Experiment gives PtSi (Pnma) a work function of 4.97 eV. With rev-vdW-DF2, we obtain for the MnP-type platinum silicide(0 0 1) surface (11.8 Å slab) a work function of 4.9 eV.
With LDA, we obtain for the RuNiAl$_{6}$(11$\bar{2}$0) surface (P$\bar{6}$m2) (10.4 Å slab) a work function of 4.7 eV.
Experimentally, HfC (Fm-3m) has a work function of 3.47 eV (298 K). Calculations on the rocksalt hafnium carbide(0 0 1) surface (Fm$\bar{3}$m) (11.6 Å slab) with GGA-PBE yield a work function of 4.1 eV.
Calculations on the MgCuAl$_{2}$(0 0 1) surface (Cmcm) (7.1 Å slab) with GGA-PBE yield a work function of 4.1 eV.
With GGA-PBE, we obtain for the (1 0 0) face of niobium diarsenide (NbAs$_{2}$) (C2/m) (8.2 Å slab) a work function of 4.6 eV.
Experiment gives the (001) surface of Ta (Im-3m) a work function of 4.15 eV (single crystal, (001) face). Calculations on the (0 0 1) face of tantalum (Ta) (Im$\bar{3}$m) (21.3 Å slab) with GGA-PBE yield a work function of 3.8 eV.
With r²SCAN, we obtain for the Cu$_{3}$Ga(0001) surface (P6$_{3}$/mmc) (6.4 Å slab) a work function of 4.8 eV.
With r²SCAN, we obtain for a 2D sheet of Hf$_{2}$P$_{3}$I$_{3}$ (Pm) (3L) (remark: doubtful) a work function of 4.2 eV.
With GGA-PBE, we obtain for the TiNbSi$_{4}$(1 1 0) surface (F222) (6.2 Å slab) a work function of 4.0 eV.
In experiments on NiSi (Pnma), the work function is 4.82 eV. With r²SCAN, we obtain for the epsilon-FeSi-type nickel monosilicide(0 0 1) surface (8.9 Å slab) a work function of 4.8 eV.
Calculations on a (0001) slab of CoCu$_{2}$ (t$_{film}$ ≈ 13 Å, surface ∥ parent {111}_cubic, outermost Cu → Au) with LDA yield a work function of 5.0 eV.
Measurements on HfN (Fm-3m) find a work function of 3.7 eV. Calculations on the δ-hafnium nitride(0 0 1) surface (6.8 Å slab) with GGA-PBE yield a work function of 2.3 eV.
Calculations on the NiAl$_{5}$(1 0 0) surface (Cmmm) (7.8 Å slab) with revPBE yield a work function of 4.2 eV.
With GGA-PBEsol, we obtain for a sheet of ZrTaSnSe4S2 a work function of 5.5 eV.
Calculations on the Ag$_{3}$Sb(1 0 0) surface (Pmmn) (7.4 Å slab) with GGA-PBE yield a work function of 4.6 eV.
With vdW-DF-cx, we obtain for the (11$\bar{2}$0) face of nickeline (nickel arsenide) (P6$_{3}$/mmc) (7.3 Å slab) a work function of 5.1 eV.
Calculations on V substituting for Ta in a sheet of TaSe2 (1 in 12) with GGA-PBEsol yield a work function of 4.8 eV.
In the lab, Ag (Fm-3m) shows a work function of 4.74 eV. With r2SCAN+D3(BJ), we obtain for the hcp silver(0001) surface (P6$_{3}$/mmc) (7.1 Å slab) (remark: doubtful) a work function of 4.5 eV.
With LDA, we obtain for the IrPd$_{3}$(0 1 0) surface (P2$_{1}$/m) (7.7 Å slab) a work function of 5.4 eV.
With r²SCAN, we obtain for the o-zirconium ruthenium phosphide(0 1 0) surface (7.7 Å slab) a work function of 4.1 eV.
With GGA-PBEsol, we obtain for the (0 1 0) face of cobalt monoboride (CoB) (Pnma) (9.1 Å slab) a work function of 5.4 eV.
Calculations on a (111) slab of Fe$_{3}$Pt (thickness ≈ 9 Å, Ni substituted for the outermost Fe) with GGA-PBE yield a work function of 4.9 eV.
With GGA-PBEsol, we obtain for a neutral Nb vacancy ($\mathrm{V_{Nb}}$) in a sheet of niobium disulfide (NbS$_{2}$) (periodic cell with 36 atoms) a work function of 6.1 eV.
With r²SCAN, we obtain for a (10$\bar{1}$0) slab of strontium (Sr) (thickness ≈ 11 Å, Pb substituted for the outermost Sr) a work function of 3.1 eV.
Calculations on the CoNiGeSi(0 1 0) surface (Pmn2$_{1}$) (10.6 Å slab) with r²SCAN yield a work function of 4.8 eV.
Calculations on the ZrNbSi$_{2}$(11$\bar{2}$0) surface (R$\bar{3}$m) (3.7 Å slab) with GGA-PBE yield a work function of 4.1 eV.
Calculations on a sheet of TaSnS2Se2 (Pm) (1 layer) with PBE+D3(BJ) (remark: doubtful) yield a work function of 5.3 eV.
Calculations on the NaCl-type lutetium monoselenide(1 1 0) surface (7.8 Å slab) with GGA-PBEsol yield a work function of 3.3 eV.
With GGA-PBEsol, we obtain for the (0 1 0) face of lithium tantalate (LiTaO$_{3}$) (Cmcm) (7.5 Å slab) a work function of 5.4 eV.
Calculations on the MnFeNi$_{2}$(1 1 0) surface (P4/mmm) (5.6 Å slab) with GGA-PBEsol yield a work function of 4.2 eV.
Calculations on a neutral S vacancy ($\mathrm{V_{S}}$) (next to 2 Hf and 1 Nb) in a sheet of HfNbS$_{4}$ (with +1% equibiaxial in-plane strain applied to a 36-atom cell) with LDA (remark: doubtful) yield a work function of 5.6 eV.
In experiments on InSb (F-43m), the work function is 4.77 eV (300 K, photoelectric emission). Calculations on the beta-tin-type indium antimonide(1 0 0) surface (8.7 Å slab) with GGA-PBEsol yield a work function of 4.4 eV.